Simulation summary

formula	space group	method	remark	ΔH_mix relative to SrFeO3 (Pm-3m) and LaFeO3 (Pm-3m) [meV/atom]
Fe2LaSrO6	No. 225	SevenNet-l3i5 (machine-learned potential)	doubtful: the cell and its end members may not have kept one structure	-39.56